Simulation summary

crystal  space group  case  method  result
C  Fd-3m  H_i-V_C associate, -2 charge state, S = 1/2, symmetry close to Cs  r²SCAN on HSE06 geometries  net spin magnetization summed over all C sites 0.96 electrons; net spin magnetization summed over all H sites 0.04 electrons
β-SiC  -  point defect C_i, 3C polytype, charge +1, spin 1/2, about D2 symmetry  DD-PBE0 on HSE06 geometries  net spin magnetization summed over all C sites 0.82 electrons; net spin magnetization summed over all Si sites 0.17 electrons